Calculated properties

P6422 TaSi2(10-10) on C2/m HgCdO2(100)
functional: r2SCAN+rVV10
remark: this method failed a lab check: work of separation
work of separation: 3.25 J/m²

NbSe2(0001)/Cu(111) interface, lattice match 2
functional: r2SCAN+rVV10
work of separation: 1.49 J/m²
shortest distance across: 2.37 Å
contact potential: 0.822 eV

Fm-3m Al(111) on C2/m SrBi2O4(100), fit 2
functional: r2SCAN+rVV10
remark: this method failed a lab check: work of separation
work of separation: 0.505 J/m²

Lu2O3(110)/Ba2BiSbO6(11-20) interface
functional: r2SCAN+rVV10
work of separation: 1.24 J/m²
shortest distance across: 1.99 Å
interface dipole: -0.649 eV

SiGe(110)/SiS2(100) interface, lattice match 2
functional: r2SCAN+rVV10
work of separation: 0.106 J/m²
shortest distance across: 2.51 Å
interface dipole: 0.782 eV

Im-3m Mo(110) on I41/amd BaCu2O2(001)
functional: r2SCAN+rVV10
remark: this method failed a lab check: work of separation
work of separation: 1.91 J/m²

LuN(100)/tetragonal ZrO2(001) interface
functional: r2SCAN+rVV10
work of separation: 1.77 J/m²
shortest distance across: 2.14 Å
interface dipole: -1.76 eV

AlSb(110)/CdF2(110) interface
functional: r2SCAN+rVV10
work of separation: 1.19 J/m²
shortest distance across: 1.73 Å
interface dipole: 1.31 eV

Fm-3m Au(100) on P63mc CdSe(10-10), fit 4
functional: r2SCAN+rVV10
remark: this method failed a lab check: work of separation
work of separation: 0.973 J/m²

RuGe(110)/ScAlO3(100) interface
functional: r2SCAN+rVV10
work of separation: 1.13 J/m²
shortest distance across: 2.00 Å
interface dipole: 0.821 eV

F-43m BeS(110) on P42/mnm SnO2(101), fit 3
functional: r2SCAN+rVV10
work of separation: 2.02 J/m²
shortest distance across: 1.51 Å
interface dipole: -0.117 eV

P63/mmc K3As(0001) on R-3c Al2O3(0001)
functional: r2SCAN+rVV10
work of separation: 1.17 J/m²
shortest distance across: 2.45 Å
interface dipole: -1.33 eV

BaMg2P2(0001)/SiGe(110) interface, lattice match 2
functional: r2SCAN+rVV10
work of separation: 1.04 J/m²
shortest distance across: 2.34 Å
interface dipole: -1.80 eV

cubic GeTe(110)/CuGaTe2(110) interface
functional: r2SCAN+rVV10
work of separation: 0.679 J/m²
shortest distance across: 2.64 Å
interface dipole: -0.0422 eV

BaNb4O6(001)/cubic CdSe(110) interface
functional: r2SCAN+rVV10
remark: this method failed a lab check: work of separation
work of separation: 0.643 J/m²

F-43m CdS(110) on R-3c TeO3(11-20)
functional: r2SCAN+rVV10
work of separation: 1.34 J/m²
shortest distance across: 1.67 Å
interface dipole: -0.865 eV